Calculated properties

r²SCAN+rVV10 predicts that the (001) surface of Ba2GeS4 [Pnma] has a surface energy of 0.35 J/m2.